crystal; symmetry; case; functional; calculated band gap [eV]
GaNSr; P4/nmm; ε_[100] = -2%, uniaxial; HSE06 hybrid DFT; 0.00